We ran DFT (LDA) on Cs2SrRuO6 in Fm-3m and found that its min. optical phonon freq. at Γ (imag. as negative) is 86.10 cm⁻¹.